Compound  Space group  System  Theory  Remark  Result
solid Ga(C3H9OP)Cl3 (C3H9OP has SMILES CP(C)(C)=O)  -  molecular crystal, space group Cc, 2 formula units per primitive cell  rev-vdW-DF2  this method missed its lab check on differences between like compounds; melting and decomposition are ignored; this method overstates metal-organics' vapor pressures, on average over tenfold; this functional's sublimation energies depend on the pseudopotentials  log10 VP (Pa, 25 °C) -5.0; log10 VP (Pa, 125 °C) 0.2; log10 VP (Pa, 175 °C) 1.9; log10 VP (Pa, 225 °C) 3.2; sublimation temperature T_sub at a vapour pressure of 1 mmHg 456 K
the reaction AlHCl2* → AlCl2* + H* on Al-terminated γ-TiAl(110)  -  -  rev-vdW-DF2  this method puts whole depositions too far uphill  reaction energy relative to isolated adsorbed species, without coadsorbate interactions -0.45 eV
SnO2:As (P42/mnm, 6.25% of the Sn sublattice, [As] = 1.7×10²¹ cm⁻³)  -  periodically doped with neutral impurities, r2SCAN cell parameters from before doping, excluding SOC  LAK on r²SCAN geometries  not checked against measurements; the mass is rough, as the band is strongly mixed  band velocity at the Fermi surface normalized to the undoped band's (corrected for the dopant array's band folding) 0.96
face-centred cubic iridium (111) surface carrying one sulfur adatom per surface cell  -  surface unit cell of area 102 Å²  PBEsol with spin–orbit coupling + Boltzmann transport  the same calculation in r2SCAN missed its lab check  1 - p (0 for a specular surface) 0.680; resistivity size-effect coefficient per surface, Δρ × t, thick-film limit 4.23 μΩ cm nm; diffuse-scattering cross-section of a single defect 18.9 Å²; Δ(ρt) relative to the clean surface, per defect per nm² 1.18 μΩ cm nm
gas-phase reaction CH2CHCHCCH2 → CH2CHCHCCH + H  -  -  RPBE//PBE0-D3(BJ)  -  298 K enthalpy of reaction 331.4 kJ/mol
titanium mononitride(221) surface  Fm-3m  unreconstructed, vicinal to N-terminated (111), most stable step-edge termination (PBEsol, mid-range chemical potentials), lowest-coordinated atom 3-fold N, deficit of 0.67 N atoms per period relative to bulk plus terraces  RPBE on rescaled PBEsol geometries  not checked against measurements  γ_surf (chemical potentials midway between the pure elements' limits) 2.56 J m⁻²
bare Ru(0001)  -  reaction SiH(NMe2)3 → Si(NMe2)3* + H* (SiH(NMe2)3 = tris(dimethylamino)silane), 1.01 nm² cell, gas at 10 Pa  transition-state theory on rev-vdW-DF2//r²SCAN+rVV10  this method missed its lab check on sticking probabilities; an upper limit; no saddle was found  log10 of the reaction probability at 250 °C 0.0
a-Al2O3 with an OH site density of 7.2 sites/nm²  -  reaction WF6 → WF5* + F* at a full inhibitor layer of bis(dimethylamino)dimethylsilane (bound by SiMe2(NMe2)2 + H* → SiC4H12N* + C2H7N; 1.8 per nm²), less one molecule per cell,, 1.11 nm² surface unit cell, gas-phase pressure of 10 Pa  transition-state theory on rev-vdW-DF2//r²SCAN+rVV10  not checked against measurements; from a constrained structure, not a true saddle; one patch of a glass that a learned potential made; other bonds change too; the slab has a lower form; the top may be a constrained point on the way into the layer; with estimated vibrations  log10 of the rate constant from the adsorbed state in s⁻¹ at 400 °C 7.9
Ta–Bi pair (neutral atoms, isolated)  -  lowest electronic state found, head-on collision, vs. center-of-mass energy  scalar-relativistic LDA  not checked against measurements  r_min at 300 eV 1.033 Å; r_min at 1000 eV 0.784 Å; r_min at 3000 eV 0.592 Å
β-gallia  C2/m  P_O, threefold-coordinated O site with two tetrahedral Ga neighbors, +1 charge state, P displaced off-site, free-carrier scattering neglected, defect concentration 1×10²⁰ cm⁻³  r²SCAN + T-matrix and Boltzmann transport  this method missed its lab check on dopants that give free carriers; the defect's scattering is probably a little low; the longest shear waves are probably too slow  defect contribution to the mean phonon scattering rate at 1 THz 0.31 ns⁻¹
the gas-phase dissociative electron attachment e⁻ + CuH(acac) → Cu(acac)⁻ + H  -  acac: acetylacetonato  PBE0-D3(BJ)//ωB97X-D3(BJ)  not checked against measurements; the double hybrid and the other functionals disagree  0 K thermochemical limit for the reaction 1.53 eV
SiF3(N(SiH3)2) + NH2OH → SiF3(ONH2) + SiH3(NHSiH3) (in water)  -  undissociated solutes at 1 mol L⁻¹ in pure water, no explicit solvent molecules  DLPNO-CCSD(T)/CBS//B3LYP-D4 plus ωB97M-V/SMD solvation  checked against only a few measurements  Δ_rG(25 °C) -22.2 kJ/mol
rutile-type TiO2 with 1 Al on the Ti sublattice and 1 F on the O sublattice per 8-formula-unit cell  -  (110) layer lattice-matched by strain to SnO2, lowest in energy of the arrangements tried, space group P1, parent rutile cell axes with a ≤ b  r²SCAN+rVV10  not checked against measurements; undoped rutile TiO2 comes out much too soft; includes local shifts around the defects  mean Ti polar displacement along the a axis 0.057 Å; b component of the average Ti polar displacement 0.028 Å; c component of the average Ti polar displacement 0.074 Å
amorphous In-Ga oxide (In:Ga = 1:1)  -  Ga atom (bonded to 4 O; 3.58 Å from the defect) at an O vacancy holding one H (charge +1; as H on metal; the missing O was bonded to 1 In and 2 Ga; nearest metals Ga at 1.7 Å, In at 2.2 Å, Ga at 2.8 Å, In at 3.4 Å and Ga at 3.6 Å)  HSE06 on r²SCAN geometries  such values missed their lab check; a learned potential made the glass; includes a lasting rearrangement of the glass  quadrupole interaction constant C_Q of the ⁷¹Ga nucleus -14.5 MHz
In0.25Ga0.75N(0001):H  -  reaction Mg(C5H5)2(g) + H* → MgC5H5* + C5H6(g) (exchange with a surface group; the molecule's C atom bonds to the surface group's H atom, and the rest of the molecule stays on the surface) at a surface Ga atom, H adatoms at 0.75 per surface atom, 1.11 nm² cell  rev-vdW-DF2//r²SCAN+rVV10  not checked against measurements; one random arrangement of the alloy  ΔE_ads before reaction (negative if bound) -0.84 eV; net reaction energy including product desorption, from separated reactants to separated products 0.47 eV; reaction energy to the adsorbed product state, referenced to the separated reactants, before desorption -0.22 eV; E_des of the gaseous product 0.69 eV
the aqueous cleavage of the Si-Ge bond of SiH(SiH3)2-GeH3 (a cluster model of SiGe) by HF2⁻  -  3 further explicit waters, etchant at 1 mol/L, associative path  PBE0-D3(BJ)/SMD//B3LYP-D4  this method missed its lab check; the change with temperature is unreliable; a lower path may exist; ωB97M-V's barriers for Ge and SiGe are far above those from measured etch rates  log10 of the pseudo-first-order Eyring rate constant per bond in s⁻¹ at 80 °C and 1 mol/L etchant -6.5
bare monoclinic HfO2(001)  -  surface Hf atom (bonded to 6 O; 1.1 Å below the surface's top heavy atom; one of 4 alike)  r²SCAN+rVV10  the surface is metastable, as it has a lower form  shortest Hf–O bond 1.99 Å; largest bond length d(Hf–O) 2.52 Å
intact H2 molecule in the interstitial space of amorphous In–Ga–Zn oxide (In/Ga/Zn = 3/2/1)  -  mean over sites next to voids  HSE06 + transition-state theory with r²SCAN prefactors  a learned potential made the glass; not checked against measurements  log10 rate constant (s⁻¹) for the lowest-barrier conversion of H2 into one metal-bound H and a hydroxyl, q = 0, T = 100 °C 5.5; log10 rate constant (s⁻¹) for the lowest-barrier conversion of H2 into one metal-bound H and a hydroxyl, q = 0, T = 250 °C 7.4; log10 rate constant (s⁻¹) for the lowest-barrier conversion of H2 into one metal-bound H and a hydroxyl, q = 0, T = 400 °C 8.4
perovskite-type SrTiO3 in which barium replaces 4 of the strontium atoms in 8 formula units  -  one quasi-random cell, (001) film clamped to the lattice of SrVO3, space group P42mc, pseudocubic axes a ≤ b  PBEsol on r²SCAN+rVV10 geometries  not checked against measurements; for one orientation of the dopants  average Born effective charge of Sr along the a axis 2.58 e; bb component of the Born effective charge tensor averaged over Sr sites 2.58 e; average Born effective charge of Sr along the c axis 2.67 e; average Born effective charge of Ba along the a axis 2.70 e; bb component of the Born effective charge tensor averaged over Ba sites 2.70 e; average Born effective charge of Ba along the c axis 2.97 e
alpha-quartz GeO2  P3121  Mg on Ge's site  HSE  this charge state isn't settled  d_min(Mg–O), q = +4 2.04 Å; Mg off-site displacement, q = +4 2.43 Å; d_min(Mg–O), q = +3 1.86 Å; Mg off-site displacement, q = +3 2.28 Å; d_min(Mg–O), q = +1 1.87 Å; Mg off-site displacement, q = +1 1.67 Å
transition state of the gas-phase oxygen transfer WOCl4 + CO → WCl4 + CO2  -  triplet PES  ωB97X-D3(BJ)  -  r_W–O (breaking bond) 1.93 Å; bond order (Mayer) of the W–O bond undergoing cleavage 1.06; r(C–O) for the bond being formed 2.17 Å; Mayer bond order between the bond-forming C and O atoms 0.19
indium gallium zinc oxide  P2/m  vanadium on the Ga site, net charge +2, row-wise ordering of Ga and Zn atoms  r²SCAN  such values missed their lab check, which had only other elements  initial-state contribution to the Ga 2p XPS binding-energy shift from the pristine crystal, averaged over 3 atoms 3.3 Å from the defect centre 0.82 eV; Zn 2p binding energy shift relative to defect-free bulk in the initial-state approximation (single atom 3.3 Å from the defect centre) 0.82 eV; mean Zn 2p BE shift vs. defect-free bulk in the initial-state approximation (3 atoms 3.4 Å from the defect centre, lower-valued of 2 groups at this distance) 0.84 eV; initial-state ΔE_B(Zn 2p) w.r.t. perfect crystal (avg. of 2 atoms at r = 3.4 Å from defect center, higher-valued of 2 site types at this r) 0.92 eV; In 3d binding energy shift relative to defect-free bulk in the initial-state approximation (single atom 3.6 Å from the defect centre) 0.67 eV
oxygen vacancy near the interface of (0001)-oriented Al0.25Ga0.75N with Al2O3  -  interface 2, Al0.25Ga0.75N (000-1) (N face)/amorphous Al2O3, d = 3.9 Å into the Al2O3, site bonded to 4 Al atoms  HSE  one site in one model; one charge is only metastable; the glass itself may hold the carrier; a lower structure may be missing; this method missed its lab check  (+2/+1) charge transition level above the VBM of Al0.25Ga0.75N 4.48 eV; trap level (+2/+1) below E_C of Al0.25Ga0.75N -0.76 eV; thermodynamic transition level ε(+2/+1) relative to the valence band maximum of amorphous Al2O3 5.20 eV; (+2/+1) charge transition level below the CBM of amorphous Al2O3 0.24 eV; (+2/0) charge transition level above the VBM of Al0.25Ga0.75N 3.90 eV; trap level (+2/0) below E_C of Al0.25Ga0.75N -0.18 eV
gaseous Mo(CO)3(PMe3)⁻  -  doublet, anion of: tricarbonyl(trimethylphosphine)molybdenum  ωB97X-D3(BJ)  -  vibrational zero-point energy 3.789 eV